Simulation summary

tetragonal CsF₂ [I4/mmm, tetragonal], neutral F vacancy defect (VF) (5-fold site), 30-atom supercell
functional: r2SCAN+D4
total magnetic moment per cell: 1 Bohr magnetons
maximum site-projected spin moment: 0.529 Bohr magnetons

BiSeO [I4/mmm], N substituting for O, 1 in 10
functional: r2SCAN
remark: doubtful: the moment doesn't fit the electron count, so bands are partly filled on this k-mesh
total magnetic moment per cell: 0.775 Bohr magnetons
maximum site-projected spin moment: 0.076 Bohr magnetons

monoclinic BaNaBO₃ [C2/m, monoclinic], neutral Ba vacancy defect (VBa), 48-atom supercell
functional: PBEsol
total magnetic moment per cell: 2 Bohr magnetons
maximum site-projected spin moment: 0.125 Bohr magnetons

ferroelectric NbLiO₃, Li-site Ni (NiLi), 1 in every 8 substituted
functional: SCAN+rVV10
remark: doubtful: the moment doesn't fit the electron count, so bands are partly filled on this k-mesh
total magnetic moment per cell: 1.528 Bohr magnetons
maximum site-projected spin moment: 1.564 Bohr magnetons